Calculated properties

Formula; Symmetry; Functional; Elastic constant C44 [GPa]; Poisson's ratio (Voigt–Reuss–Hill average); Longitudinal sound velocity vl (polycrystalline) [km s⁻¹]; Polycrystalline transverse sound velocity [km s⁻¹]; Debye temperature (elastic) [K]
K3Ta2PO9; P-3m1; MACE-MPA-0 (machine-learned potential); 129.1; 0.221; 7.539; 4.513; 658.2